r2SCAN+rVV10 predicts that a surface N atom (bonded to 2 Si, and to Al of the adsorbate; 1.5 Å below the adsorbate-free surface's top heavy atom) beside the adsorbed product of the step N-H* + AlCl3 → N-AlCl2* + HCl on β-Si3N4(0001) surface with 6.0 NH2 and 6.0 NH groups per nm² (areal coverage of 0.67 per square nanometer) (remark: the product may have lower forms) has a minimum N–Si bond length of 1.70 angstrom, a longest N–Si bond of 1.71 angstrom and a N–Al bond length to the adsorbate of 1.85 angstrom.